DFT results

Calculations on ScPSe in I4/mmm with PET-OMat-S (machine-learned potential) yield a formation energy per atom of -1.2 eV per atom.